First-principles data

## nitrogen on the oxygen site near the interface of a-Al₂O₃ on a-InGa₃Zn₂O₈, 0.7 Å into the amorphous Al2O3 from interface 1, at a site bonded to 3 Al, Fermi level at the VBM of amorphous InGa3Zn2O8, against N2 molecules and O2 molecules
HSE results
remark: one site in one model; a lower electronic state wasn't relaxed; includes a wider rearrangement of the stack; its depth differs with its charge; not checked against measurements
defect formation energy in charge state +3: 1.45 eV

## monoclinic HfO2 (space group P21/c), vanadium (V, which isn't a vacancy) on Hf's site, charge 0, spin 1/2, about C1 symmetry, nucleus: O with 1 V at 1.95 Å and 2 Hf at 2.05 to 2.06 Å, 1.95 Å from the atom with the most spin
HSE results
p-orbital spin population in the atom's PAW sphere: -0.009 electrons

## reaction Rh(C2H4)2(Cp)* + O* → Rh(cyclo[CCHCHCHCH])(C2H4)2* + OH* on Rh(100)
harmonic transition-state theory on RPBE//rev-vdW-DF2 results
remark: an adsorbate's ring lies on the surface, and has nearly left its metal
common logarithm of the rate constant of the forward reaction in s⁻¹ per site, at 200 °C and unit coverages: 1.6
common logarithm of the rate constant of the forward reaction in s⁻¹ per site, at 300 °C and unit coverages: 3.4
common logarithm of the rate constant of the forward reaction in s⁻¹ per site, at 400 °C and unit coverages: 4.7
log10 of the site-normalized backward rate constant in s⁻¹ at unit coverages, 300 °C: -3.4

## Si–N bond cleavage in Si(NHSiH₃)₂(NH₂)-NH₂ (a silicon nitride cluster model) by HF₂⁻ with NH₄⁺ in aqueous solution, 1 M pre-complexed etchant, +3 explicit H2O, associative route, alternative to the lowest route found
PBE0-D3(BJ)/SMD//B3LYP-D4 results
remark: this method missed its lab check; ωB97M-V's Si-N barriers are far below those from measured etch rates
overall free-energy barrier ΔG‡ (25 °C, largest climb from the reactants or any earlier minimum): 30.3 kJ mol⁻¹

## free-standing rutile (P42/mnm) TiO₂(110) slab with 6 cation layers, 2×1 cell, bare, 2 La_Ti + 1 V_O per 38 Å² cell, dopants in the second cation layer
r2SCAN+rVV10 results
remark: not checked against measurements; the k-mesh can miss a band edge
IP (surface near the dopants): 7.73 eV
ionization potential on the side away from the dopants: 7.70 eV
electron affinity χ on the dopant side: 5.30 eV
depth of the conduction band minimum below the vacuum level of the far face: 5.28 eV
theoretical VBM–CBM gap (counting any surface states): 2.43 eV

## amorphous ternary oxide containing indium and zinc in a mole ratio of 5 to 1, O atom (bonded to 3 In and 1 Zn at 1.97 to 2.22 Å), quenched structure 7, no defects
HSE06 on r2SCAN geometries results
remark: such values missed their lab check; a learned potential made the glass
C_Q(¹⁷O): -1.76 MHz

## tetragonal zirconium(IV) silicate (space group #141), silicon–oxygen divacancy, charge -3, spin 1/2, about Cs symmetry, nucleus: Si with 4 O at 1.63 to 1.64 Å, 2.93 Å from the atom with the most spin
r2SCAN on HSE06 geometries results
remark: the isotropic part lacks core polarization
²⁹Si isotropic hf coupling (Axx + Ayy + Azz)/3: -39.2 MHz
anisotropic ²⁹Si hyperfine constant b (A∥ = a + 2b): -0.60 MHz

## clean nickel (111) surface, ordered monolayer of the phosphonic acid C11H23O3P (R-PO(OH)2 → RPO3H* + ½ H2, R = undec-10-enyl), areal density 3.21 nm⁻², 1-molecule supercell
r2SCAN+rVV10 on rev-vdW-DF2 geometries results
remark: this kind of calculation missed its lab check; such changes were mostly too negative
work function difference (coated minus uncoated): -0.75 eV

## an O vacancy near the interface of orthorhombic HfO2(100) on amorphous SiO2, 4.5 Å into the orthorhombic HfO2 from interface 1, at a site bonded to 3 Hf
HISS results
remark: one site in one model; the same calculation in HSE06 missed its lab check
U_eff = E(q+1) + E(q−1) − 2E(q) at q = 0: 1.38 eV
U_eff = E(q+1) + E(q−1) − 2E(q) at q = -1: -0.30 eV

## the gas-phase reaction WCl5(NMe2) → WCl5 + NMe2
a collision-limit estimate on r2SCAN-D4//PBE0-D3(BJ) results
remark: not checked against measurements; spin-orbit coupling is treated only roughly
log10 of the upper limit to the high-pressure-limit rate constant (s⁻¹) at 300 °C: 0.4

## Si-Si bond scission of the silicon model cluster SiH₃-SiH₃ by F⁻ in water, extra explicit waters: 4, etchant: 1 M, mechanism: associative
PBE0-D3(BJ)/SMD//B3LYP-D4 results
remark: this method missed its lab check; no saddle was found, so a constrained structure stands in for it
relative Gibbs energy of TS2 (Si-Si cleavage, 25 °C, separated reactants = 0): 88.3 kJ mol⁻¹
relative Gibbs energy of the third transition state (Si-O bond formation, 25 °C, separated reactants = 0): 92.0 kJ mol⁻¹

## bare β-Si3N4(10-10), O atom (bonded to C, and to Si of the surface) of intact adsorbed acetic acid, coverage 0.76 per nm²
r2SCAN on r2SCAN+rVV10 geometries results
remark: at best metastable, as a reacted form is lower; a bond of the surface opens
Bader effective charge of oxygen in the ground state: -1.34 e
final-state partial charge on O from Bader analysis, including the charge of the core hole: -0.78 e
increase in the adsorbate's Bader electron population with the core hole (an overestimate of the charge transfer): 0.26

## amorphous In-Ga-Zn-O (In:Ga:Zn = 1:4:1), In atom (bonded to 6 O; 3.69 Å from the defect) at an O vacancy (charge +2; the missing O was bonded to 1 In, 2 Ga and 1 Zn; nearest metals Ga at 1.9 Å, Zn at 2.2 Å, In at 2.3 Å, Ga at 2.4 Å and Ga at 3.5 Å)
LAK on r2SCAN geometries results
remark: such values missed their lab check, which had only other elements; a learned potential made the glass; includes a lasting rearrangement of the glass; the sign means little, as η is near 1
C_Q (e²qQ/h) of ¹¹⁵In: 227 MHz

## rutile GeO2 (space group P42/mnm), Bi on Ge's site, with the pure elements as reservoirs
rev-vdW-DF2 with HSE06 band edges results
remark: not checked against measurements
formation energy for EF in the middle of the band gap: 4.29 eV
q minimizing the formation energy E_f(q) at EF = Eg/2 above the VBM: 1 e

## the reaction cyclo[CH(O)CHCHCH2CHCH]* → cyclo[CH(O)CHCHCHCHCH]* + H* on Ir(100)
optB88-vdW//rev-vdW-DF2 results
remark: not checked against measurements
ΔE_rxn (species adsorbed separately): -0.24 eV

## reaction Ni(iPr-dad)2* → Ni(CH3CH(CH3)NCHCHNC(CH3)CH3)(iPr-dad)* + H* on Al/Ni-terminated NiAl(110) precovered with 1.8 CH3CH(CH2)CH3 per nm², 1.64 nm² cell, iPr-dad: 1,4-diisopropyl-1,4-diazabutadiene
rev-vdW-DF2 results
remark: this method missed its lab check on clean surfaces' barriers
reaction barrier measured from the adsorbed reactant: 0.84 eV
transition-state destabilization relative to the clean surface, both energies referenced to the gas (positive = less stable): 0.20 eV